DFT results

Mg6Ir2Rh, (0001) film, about 8 Å thick (on the ordered crystal's own axes), with In for the outermost Mg; hybrid DFT (HSE06); computed energy gap 0.00 eV